Calculated properties

When the neutral V_P defect (site 2 of 2) in In₅P₂Sb₃ (space group Cm, No. 8) (40-atom cell) is calculated with r2SCAN, the mean outward relaxation of the nearest neighbours around the defect is -0.118 Å and the maximum host-atom displacement is 0.643 Å.
We ran r2SCAN on the neutral V_Rh defect (site 1 of 4) in Rh₈Pt₃ (space group C2/m, No. 12) (33-atom cell) and found that its mean outward relaxation of the nearest neighbours around the defect is -0.042 Å and its maximum host-atom displacement is 0.083 Å.
We ran r2SCAN on a neutral Sc-on-Y antisite in YScIn2N4 (space group Cmmm) (32-atom cell) and found that its mean outward relaxation of the nearest neighbours around the defect is -0.076 Å and its maximum host-atom displacement is 0.076 Å.
When the neutral V_As defect (site 1 of 2) in Y₈SiAs₄S₃ (space group R3̄m, No. 166) (32-atom cell) is calculated with r2SCAN, the mean outward relaxation of the nearest neighbours around the defect is 0.036 Å and the maximum host-atom displacement is 0.038 Å.
When the neutral V_S defect (site 1 of 2) in Zr₃S₄Se₂ (space group P3̄m1, No. 164) (36-atom cell) is calculated with r2SCAN+D3(BJ), the mean outward relaxation of the nearest neighbours around the defect is 0.082 Å and the maximum host-atom displacement is 0.082 Å.
When the neutral Hg_Zn defect (next to 3 S and 1 Se) in HgZn₂SSe₂ (space group P3m1, No. 156) (24-atom cell) is calculated with HSE06, the mean outward relaxation of the nearest neighbours around the defect is 0.145 Å and the maximum host-atom displacement is 0.192 Å.
We ran PBEsol on the neutral Cr_In defect in Cr₄InAlC₂ (space group P6̄m2, No. 187) (32-atom cell) (remark: doubtful) and found that its mean outward relaxation of the nearest neighbours around the defect is -0.015 Å and its maximum host-atom displacement is 0.034 Å.
When a neutral O vacancy (site 7 of 8) in Al2TaNbO8 (space group Cm) (36-atom cell) is calculated with HSE06, the mean outward relaxation of the nearest neighbours around the defect is 0.010 Å and the maximum host-atom displacement is 0.058 Å.